Q: What does r2SCAN on HSE06 geometries give for Nb replacing Ga in gallium mononitride (charge state 0, S = 1, approximately C_3v symmetry)?
A: The net spin magnetization summed over all Ga sites is 0.19 electrons, the net spin magnetization summed over all N sites is 0.34 electrons and the net spin magnetization summed over all Nb sites is 1.47 electrons.

Q: What does HSE06 hybrid DFT give for Re replacing Ga in monoclinic gallium sesquioxide (S = 1/2 center of charge +3 and roughly Cs symmetry, on the Ga site coordinated by 6 O at 2.00 Å on average)?
A: The net spin magnetization summed over all Ga sites is 0.04 electrons, the net spin magnetization summed over all O sites is 0.21 electrons and the net spin magnetization summed over all Re sites is 0.75 electrons.